Computed values

With DD-PBE0 on HSE06 geometries, we obtain for Hf on Al's site next to a vacancy of Al in alpha-Al2O3 (R-3c) (charge 0, spin 1, about C1 symmetry, nucleus: O with 4 Al at 1.85 to 2.10 Å, 5.55 Å from the atom with the most spin) a ¹⁷O isotropic hyperfine coupling constant of -19.1 MHz, an axial component of the ¹⁷O hyperfine tensor, (A∥ − A_iso)/2 of -11.3 MHz, a nuclear quadrupole coupling constant of ¹⁷O of 3.38 MHz and a ∫(ρ↑ − ρ↓) dV over the atom's Voronoi cell of 0.127 electrons.
Calculations on substitutional Ti on the Hf site in o-HfO2 (#29) (charge +2, spin 1, about C1 symmetry, nucleus: O with 1 Ti at 2.07 Å, 2 Hf at 2.14 to 2.31 Å and 1 O at 2.24 Å, 2.62 Å from the atom with the most spin) with HSE06 hybrid DFT (remark: a lower, rearranged state exists; the electron may be partly the host's own) yield a ¹⁷O isotropic hyperfine coupling constant of -33.4 MHz, an axial component of the ¹⁷O hyperfine tensor, (A∥ − A_iso)/2 of -38.7 MHz, a nuclear quadrupole coupling constant of ¹⁷O of -6.81 MHz, a quadrupole asymmetry parameter of 0.14, a ∫(ρ↑ − ρ↓) dV over the atom's Voronoi cell of 0.527 electrons and a l = 0 projected spin population in the atom's PAW sphere of 0.012 electrons.
Calculations on substitutional Cl on the O site paired with substitutional Nb on the Zr site in monoclinic ZrO2 (#14) (charge +1, spin 1/2, on the O site with 3 Zr at a mean 2.09 Å, about C1 symmetry, nucleus: O with 2 Zr at 2.08 to 2.10 Å and 1 Nb at 2.11 Å, 2.11 Å from the atom with the most spin) with r2SCAN on HSE06 geometries (remark: in a test radical the isotropic part was over 25% off the all-electron value) yield a ¹⁷O isotropic hyperfine coupling constant of -2.68 MHz and an axial component of the ¹⁷O hyperfine tensor, (A∥ − A_iso)/2 of -4.82 MHz.
Calculations on substitutional Al on the Hf site paired with a H interstitial defect in HfZrO4 (#7) (polar orthorhombic phase, Hf and Zr in alternate (001) planes, charge -1, spin 1/2, about C1 symmetry, nucleus: O with 2 Hf at 2.13 to 2.26 Å and 2 Zr at 2.15 to 2.21 Å, 2.21 Å from the atom with the most spin) with r2SCAN on HSE06 geometries (remark: this charge is never the stable one; in a test radical the isotropic part was over 25% off the all-electron value) yield a ¹⁷O isotropic hyperfine coupling constant of -10.2 MHz and an axial component of the ¹⁷O hyperfine tensor, (A∥ − A_iso)/2 of -4.88 MHz.